CoNi4(001) surface [I4/m], 5.2 Å slab; PBEsol; surface energy γ: 2.75 J/m2
Cu2GeTe4Zn [I-4], phosphorus substituting for germanium (P_Ge), substitution level 1/4; r2SCAN; cell parameter a: 6.033 angstrom; cell parameter along the c axis: 11.94 angstrom; mean distance between the dopant and its 4 nearest neighbours: 2.648 angstrom; ΔV/V (per-atom volumes): -0.122 %
NbNiTa [Fmmm], platinum substituting for nickel (Pt_Ni), substitution level 1/12; BEEF-vdW; density of electronic states g(E) within roughly 0.4 eV on either side of the Fermi level: 1.015 states/eV per atom
AuIn4Sb(11-20) surface [R-3m], 4.6 Å slab; HSE06 (remark: doubtful); work function: 4.21 eV
Nb3Ru(001) surface [Cmcm], 9.0 Å slab; r2SCAN; average distance from each atom to its closest neighbor: 2.700 angstrom; separation of the film's two opposite outermost atomic planes: 6.838 angstrom; minimum atomic pair distance r_min: 2.617 angstrom
Ca2Cl3Cs2FH2 [Fmmm]; HISS; electron effective mass: 0.58 m0
Fe6IrV [P4/mmm]; r2SCAN (remark: doubtful); density of electronic states g(E) within roughly 0.4 eV on either side of the Fermi level: 0.461 states/eV per atom; spin polarization P close to the Fermi level: -8.32 %; largest atomic spin magnetic moment: 2.854 Bohr magnetons
AlNi2V [P4/mmm]; PBEsol+SOC; density of electronic states g(E) within roughly 0.2 eV on either side of the Fermi level: 0.921 states/eV per atom
AsHf [R3m], neutral carbon in an interstitial position (C_i), supercell size: 28 atoms; HISS; density of electronic states g(E) within roughly 0.4 eV on either side of the Fermi level: 0.190 states/eV per atom
CuGePSe [R3m], (11-20) surface, 5.8 Å film; PBEsol; density of electronic states g(E) within roughly 0.2 eV on either side of the Fermi level: 0.480 states/eV per atom
PtS2SnTe2 [Imm2]; PET-OMat-S (machine-learned potential); minimum optical phonon frequency ω_min at the Γ point (imaginary modes negative): 54.52 1/cm
FS2SnSr [P4/nmm], neutral strontium monovacancy (V_Sr), vs. pure elements, 40 atoms/cell; PET-MAD-S 1.6 (machine-learned potential); formation enthalpy: 8.55 eV